With PET-MAD-S 1.6 (machine-learned potential), we obtain for In₈Zr₃Hf₃ in #38 a compression modulus of 81 GPa.
With vdW-DF-cx, we obtain for N substituting for O (next to 1 V) in CaV2O5 in Pmmn (1 in 20) (remark: not the ground state) a total spin magnetic moment of the cell of 7 μ_B and a highest spin magnetic moment among all atomic sites of 0.949 μ_B.
Calculations on TiTa3Nb2C3 in P3m1 with HSE06 yield a density of states N(E) averaged over approximately E_F ± 0.4 eV of 0.341 states/eV per atom.
With r2SCAN, we obtain for substitutional zirconium on the tantalum site (ZrTa) (site 2 of 3) in Al₂Ta₅TiC₄ in #164 (1 in 20) a lattice parameter a of 3.098 Å, a c of 19.00 Å, an avg. dopant–NN distance (3 neighbors) of 2.256 Å and a volumetric strain based on volume per atom of 0.815 %.
With r2SCAN, we obtain for the (100) surface of YCoSn in Pnma (7.2 Å film) an average nearest-neighbor distance of 2.551 Å, a z_max − z_min of the slab's atomic positions of 6.925 Å and a closest atom–atom distance of 2.469 Å.
With HSE06, we obtain for substitutional tantalum on the hafnium site (TaHf) in HfCuTlS₃ in #63 (1 in 6) (remark: doubtful: it includes the strain energy of another functional's geometry) an energy of substitution of 2.83 eV.
Calculations on CrW₄NbTiTa in #8 with PET-OMat-S (machine-learned potential) yield a volume per atom of 16.1 Å³/atom.
With PET-OMat-S (machine-learned potential), we obtain for SrAsH in #11 a volume per atom of 22.6 Å³/atom.